Calculated properties

Compound & System & Functional & Remark & Result \\
\hline
Si-N cleavage reaction in the SiN_x wet etch by aqueous H3PO4 (model cluster Si(NH2)2(OH)-NHSiH3) & 3 further explicit waters, etchant at 1 mol/L, a second alternative to the lowest path found, associative path & ωB97M-V/C-PCM//B3LYP-D4 & this method missed its lab check; ωB97M-V's Si-N barriers are far below those from measured etch rates & Gibbs free energy barrier at 25 °C (largest rise from the reactants or any preceding minimum) 77.3 kJ mol⁻¹ \\
the aqueous cleavage of the Si-Si bond of SiF3-SiH2OH (a cluster model of silicon) by F⁻ & 3 further explicit waters, etchant at 1 mol/L, associative path & ωB97M-V/C-PCM//B3LYP-D4 & this method missed its lab check & Gibbs free energy barrier at 25 °C (largest rise from the reactants or any preceding minimum) 77.3 kJ mol⁻¹; decadic logarithm of the Eyring–Polanyi rate per bond in s⁻¹ at 25 °C with etchant at 1 mol dm⁻³ -0.8 \\
aqueous oxidation of the Si-Si bond of SiF-Si across the dimer of a nine-atom cage cut from Si(100) and capped with H (a cluster model of silicon) by HO2⁻ & 3 further explicit waters, etchant at 1 mol/L, multistep oxidation & LC-ωPBE-D3(BJ)/SMD//B3LYP-D4 & this method missed its lab check; rough, as its top isn't a saddle & Gibbs free energy barrier at 25 °C (largest rise from the reactants or any preceding minimum) 30.3 kJ mol⁻¹; decadic logarithm of the Eyring–Polanyi rate per bond in s⁻¹ at 25 °C with etchant at 1 mol dm⁻³ 7.5 \\
H3PO4-assisted hydrolysis of the Ge–Ge bond in the germanium cluster model Ge(OH)3-GeH3 in aqueous solution & 3 further explicit waters, etchant at 1 mol/L, associative path & r2SCAN-D4/SMD//B3LYP-D4 & this method missed its lab check; ωB97M-V's barriers for Ge and SiGe are far above those from measured etch rates & Gibbs free energy barrier at 25 °C (largest rise from the reactants or any preceding minimum) 149.8 kJ mol⁻¹; decadic logarithm of the Eyring–Polanyi rate per bond in s⁻¹ at 25 °C with etchant at 1 mol dm⁻³ -13.4 \\
the aqueous oxidation of the Si-Si bond of Si(OH)F-Si on an edge of a ten-atom cage cut from silicon and capped with H, as on a (100) face (a cluster model of silicon) by peracetic acid with HF & 3 further explicit waters, etchant at 1 mol/L, its parts already together, an alternative to the lowest path found, multistep oxidation & r2SCAN-D4/SMD//B3LYP-D4 & this method missed its lab check & Gibbs free energy barrier at 25 °C (largest rise from the reactants or any preceding minimum) 36.6 kJ mol⁻¹ \\
breaking of the Sc-O bond in a cluster model of Sc2O3, Sc(OH)F(H2O)-OSc(OH)2(H2O), on reaction with H3PO4 in the aqueous phase & 3 further explicit waters, etchant at 1 mol/L, a path on which the metal first binds the new group & LC-ωPBE-D3(BJ)/SMD//B3LYP-D4 & this method missed its lab check; the metal has fewer neighbors than in many solids, so may react far more easily than its film; the metal may hold too few waters; ωB97M-V's barriers on metals are below measured ones; forms with a further bridge, which can be much lower, were left out & Gibbs free energy barrier at 25 °C (largest rise from the reactants or any preceding minimum) 50.1 kJ mol⁻¹; decadic logarithm of the Eyring–Polanyi rate per bond in s⁻¹ at 25 °C with etchant at 1 mol dm⁻³ 4.0 \\
the aqueous cleavage of the Si-Si bond of SiH2F-SiH3 (a cluster model of silicon) by OH⁻ & 3 further explicit waters, etchant at 1 mol/L, an alternative to the lowest path found, associative path & DLPNO-CCSD(T)/CBS//B3LYP-D4 plus ωB97M-V/SMD solvation & this method missed its lab check; rough, as a constrained structure stands in for a saddle & Gibbs free energy barrier at 25 °C (largest rise from the reactants or any preceding minimum) 34.2 kJ mol⁻¹ \\
In–O bond-breaking reaction of In(OH)2(H2O)-OIn(OH)2(H2O) (In2O3 cluster model) in water with NH2OH as the O-nucleophile & 3 further explicit waters, etchant at 1 mol/L, an alternative to the lowest path found, a path on which the metal first binds the new group & ωB97M-V/SMD//B3LYP-D4 & this method missed its lab check; the metal has fewer neighbors than in many solids, so may react far more easily than its film; the metal may hold too few waters; ωB97M-V's barriers on metals are below measured ones; forms with a further bridge, which can be much lower, were left out & Gibbs free energy barrier at 25 °C (largest rise from the reactants or any preceding minimum) 43.7 kJ mol⁻¹ \\
the aqueous cleavage of the Si-O bond of SiF3-OSi(OH)3 (a cluster model of SiO2) by OH⁻ & 6 further explicit waters, etchant at 1 mol/L, associative path & PBE0-D3(BJ)/SMD//B3LYP-D4 & this method missed its lab check & Gibbs free energy barrier at 25 °C (largest rise from the reactants or any preceding minimum) 58.6 kJ mol⁻¹; decadic logarithm of the Eyring–Polanyi rate per bond in s⁻¹ at 25 °C with etchant at 1 mol dm⁻³ 2.5 \\
H3PO4-induced splitting of Si(OH)3-OSiH3 (SiO2 model cluster) at its Si–O bond with H3O⁺ as co-reactant under aqueous conditions & 3 further explicit waters, etchant at 1 mol/L, its parts already together, an alternative to the lowest path found, associative path & LC-ωPBE-D3(BJ)/SMD//B3LYP-D4 & this method missed its lab check & Gibbs free energy barrier at 25 °C (largest rise from the reactants or any preceding minimum) 80.2 kJ mol⁻¹ \\
aqueous cleavage of the Si-N bond of SiCl(OH)2-NHSiH3 (a cluster model of nitride with leftover Cl) by HF with H3PO4 & 3 further explicit waters, etchant at 1 mol/L, its parts already together, an alternative to the lowest path found, associative path & r2SCAN-D4/SMD//B3LYP-D4 & this method missed its lab check; ωB97M-V's Si-N barriers are far below those from measured etch rates & Gibbs free energy barrier at 25 °C (largest rise from the reactants or any preceding minimum) 44.2 kJ mol⁻¹ \\
aq. H2O2 oxidation of Cd(OH)(H2O)2-SeH (Cd-Se bond, CdSe cluster model) & 3 further explicit waters, etchant at 1 mol/L, multistep oxidation & ωB97M-V/SMD//B3LYP-D4 & this method missed its lab check; probably too high, as this functional overestimates saddles with a long O-O bond; the metal has fewer neighbors than in many solids, so may react far more easily than its film; the metal may hold too few waters; ωB97M-V's barriers on metals are below measured ones & Gibbs free energy barrier at 25 °C (largest rise from the reactants or any preceding minimum) 115.5 kJ mol⁻¹; decadic logarithm of the Eyring–Polanyi rate per bond in s⁻¹ at 25 °C with etchant at 1 mol dm⁻³ -7.4 \\
breaking of the Al-Sb bond in a cluster model of AlSb, AlCl2(H2O)-SbH2, on reaction with HBr in the aqueous phase & 3 further explicit waters, etchant at 1 mol/L, its parts already together, direct path with no adduct & ωB97M-V/SMD//B3LYP-D4 & this method missed its lab check; the metal has fewer neighbors than in many solids, so may react far more easily than its film; the metal may hold too few waters; ωB97M-V's barriers on metals are below measured ones & Gibbs free energy barrier at 25 °C (largest rise from the reactants or any preceding minimum) 56.6 kJ mol⁻¹; common logarithm of the transition-state theory (TST) rate per bond per second with 1 molar pre-associated etchant at 25 °C 2.9 \\
breaking of the Al-Sb bond in a cluster model of AlSb, AlCl2(H2O)-SbH2, on reaction with HCl in the aqueous phase & 3 further explicit waters, etchant at 1 mol/L, its parts already together, direct path with no adduct & ωB97M-V/SMD//B3LYP-D4 & this method missed its lab check; the metal has fewer neighbors than in many solids, so may react far more easily than its film; the metal may hold too few waters; ωB97M-V's barriers on metals are below measured ones & Gibbs free energy barrier at 25 °C (largest rise from the reactants or any preceding minimum) 62.9 kJ mol⁻¹; common logarithm of the transition-state theory (TST) rate per bond per second with 1 molar pre-associated etchant at 25 °C 1.8 \\
Si-N bond breaking by H2O (H3PO4-assisted, aqueous, Si3N4 cluster model SiF3-NHSiF3) & 3 further explicit waters, etchant at 1 mol/L, an alternative to the lowest path found, associative path & r2SCAN-D4/SMD//B3LYP-D4 & this method missed its lab check; rough, as a constrained structure stands in for a saddle; ωB97M-V's Si-N barriers are far below those from measured etch rates & Gibbs free energy barrier at 25 °C (largest rise from the reactants or any preceding minimum) 26.2 kJ mol⁻¹ \\
cleavage of the Al–O bond of the aluminum silicate cluster model Al(OH)2(H2O)-OSi(OH)3 by OH⁻ in water & 3 further explicit waters, etchant at 1 mol/L, hydrolysis & DLPNO-CCSD(T)/CBS//B3LYP-D4 plus ωB97M-V/SMD solvation & this method missed its lab check; the metal has fewer neighbors than in many solids, so may react far more easily than its film; the metal may hold too few waters; ωB97M-V's barriers on metals are below measured ones; forms with a further bridge, which can be much lower, were left out & Gibbs free energy barrier at 25 °C (largest rise from the reactants or any preceding minimum) 54.0 kJ mol⁻¹; decadic logarithm of the Eyring–Polanyi rate per bond in s⁻¹ at 25 °C with etchant at 1 mol dm⁻³ 3.3 \\
Si-O hydrolysis step in acidic wet etching of low-k OSG (modeled by the Si(OSiH3)(CH3)2-OSiH3 cluster) with aqueous H3O⁺ & 3 further explicit waters, etchant at 1 mol/L, an alternative to the lowest path found, associative path & ωB97M-V/SMD//B3LYP-D4 & this method missed its lab check; probably too high, as the hydronium must stay beside the bond & Gibbs free energy barrier at 25 °C (largest rise from the reactants or any preceding minimum) 91.1 kJ mol⁻¹ \\
the aqueous cleavage of the Si-N bond of SiF3-NHSiF3 (a cluster model of silicon nitride) by HF & 3 further explicit waters, etchant at 1 mol/L, an alternative to the lowest path found, associative path & r2SCAN-D4/SMD//B3LYP-D4 & this method missed its lab check; ωB97M-V's Si-N barriers are far below those from measured etch rates & Gibbs free energy barrier at 25 °C (largest rise from the reactants or any preceding minimum) 28.3 kJ mol⁻¹ \\
the aqueous cleavage of the Si-C bond of SiF3-CH2Si(OH)3 (a cluster model of SiC or SiCO) by HF & 3 further explicit waters, etchant at 1 mol/L, associative path & ωB97M-V/C-PCM//B3LYP-D4 & this method missed its lab check & Gibbs free energy barrier at 25 °C (largest rise from the reactants or any preceding minimum) 143.3 kJ mol⁻¹; decadic logarithm of the Eyring–Polanyi rate per bond in s⁻¹ at 25 °C with etchant at 1 mol dm⁻³ -12.3 \\
aqueous oxidation of the Si-Sb bond of SiH2(OH)-SbH2 (a cluster model of antimony-doped silicon) by peracetic acid & 3 further explicit waters, etchant at 1 mol/L, an alternative to the lowest path found, multistep oxidation & PBE0-D3(BJ)/SMD//B3LYP-D4 & this method missed its lab check & Gibbs free energy barrier at 25 °C (largest rise from the reactants or any preceding minimum) 87.0 kJ mol⁻¹ \\
the aqueous cleavage of the Si-C bond of Si(OSiH3)(OH)2-CH3 (a cluster model of a low-k organosilicate) by NH2O⁻ & 3 further explicit waters, etchant at 1 mol/L, an alternative to the lowest path found, direct path with no adduct & ωB97M-V/SMD//B3LYP-D4 & this method missed its lab check & Gibbs free energy barrier at 25 °C (largest rise from the reactants or any preceding minimum) 155.5 kJ mol⁻¹ \\
Si-H bond of SiH2(SiH3)-H, a model cluster for silicon, oxidized by aqueous H2O2 in the presence of NH3 & 3 further explicit waters, etchant at 1 mol/L, its parts already together, an alternative to the lowest path found, one-step oxidation & DLPNO-CCSD(T)/CBS//B3LYP-D4 plus ωB97M-V/SMD solvation & this method missed its lab check & Gibbs free energy barrier at 25 °C (largest rise from the reactants or any preceding minimum) 102.6 kJ mol⁻¹ \\
aqueous cleavage of the Si-O bond of Si(OH)3-OB(OH)3⁻ (a cluster model of borosilicate glass) by HF2⁻ with NH4⁺ & 3 further explicit waters, etchant at 1 mol/L, its parts already together, associative path & r2SCAN-D4/SMD//B3LYP-D4 & this method missed its lab check & Gibbs free energy barrier at 25 °C (largest rise from the reactants or any preceding minimum) 47.0 kJ mol⁻¹; common logarithm of the transition-state theory (TST) rate per bond per second with 1 molar pre-associated etchant at 25 °C 4.6 \\
aqueous cleavage of the Si-O bond of Si-OH at a corner of the cage Si4O6, whose other corners bear H (a cluster model of SiO2) by water & 3 further explicit waters, in pure water, associative path & ωB97M-V/C-PCM//B3LYP-D4 & this method missed its lab check & Gibbs free energy barrier at 25 °C (largest rise from the reactants or any preceding minimum) 56.9 kJ mol⁻¹; log₁₀(k_TST/s⁻¹) per bond (pure H₂O, 25 °C) 2.8 \\